{"compound": "gas-phase reaction [Cu(triaz)]2 → 2 Cu(triaz)", "system": "triaz: 1,3-diisopropyltriazenido", "method": "ωB97M(2)//PBE0-D3(BJ)", "remark": "not checked against measurements; the functionals disagree widely", "dissociation enthalpy at 298 K [kJ/mol]": 454.9}
{"compound": "gas-phase reaction [Mg(acac)2]2 → 2 Mg(acac)2", "system": "acac: acetylacetonato", "method": "PBE0-D3(BJ)", "remark": "not checked against measurements", "dissociation enthalpy at 298 K [kJ/mol]": 120.0, "reaction entropy at 298 K and 1 bar [J/(mol K)]": 195}